[DD-RSH-CAM] MgSe4Zn3 (space group P-43m), rhenium dopant on a magnesium site, chemically ordered alloy: FWHM at 300 K of the luminescence from electron capture by a centre of charge +2 = 0.29 eV
[DD-RSH-CAM] LiNbO3-type lithium metatantalate, vanadium dopant on a lithium site (remark: this method missed its lab check on levels): FWHM at 300 K of the luminescence from electron capture by a centre of charge +3 = 0.81 eV